Calculated properties

crystal & case & functional & result \\
\hline
reactant complex of the gas-phase ligand exchange MoH2(EtCp)2 + AlH3 → MoH3(EtCp) + AlH2(EtCp) & S = 0 & ωB97X-D3(BJ) & r(Mo–C) of the scissile bond 2.25 Å; Mayer bond index of the Mo-C bond that the reaction cleaves 2.46; r(Al–H) of the scissile bond 1.61 Å; Mayer bond index of the Al-H bond that the reaction cleaves 0.90; Mo–H separation for the bond created by the reaction 3.62 Å; Mo–H Mayer BO (bond made in the reaction) 0.00 \\
gas-phase ligand exchange MoO2(acac)2 + Al(CH3)3 → MoO2(acac)(CH3) + Al(acac)(CH3)2 & acac: acetylacetonate & ωB97X-D3(BJ) & r_Mo–C (new bond in product 1) 2.13 Å; MBO(Mo–C) for the new bond in the first product 1.07; charge on Mo in the first product from Hirshfeld population analysis 0.91 e; r_Al–O (new bond in product 2) 1.85 Å; Mayer's bond order for the new aluminum-oxygen bond in the second-listed product 1.34; q_Hirshfeld(Al) in product 2 0.50 e \\
transition structure for gas-phase silyl-group transfer between Mo(CH2CHCH2)4 and SiH4 to form Mo(CH2CHCH2)3(SiH3) and CH3CHCH2 & singlet-state reaction & ωB97X-D3(BJ) & breaking Mo–C bond length 2.41 Å; Mayer bond order of the breaking Mo–C bond 0.78; breaking H–Si bond length 1.79 Å; Mayer bond order of the breaking H–Si bond 0.29; forming Mo–Si bond length 2.59 Å; Mayer bond order (MBO) of the Mo–Si bond being formed 0.66 \\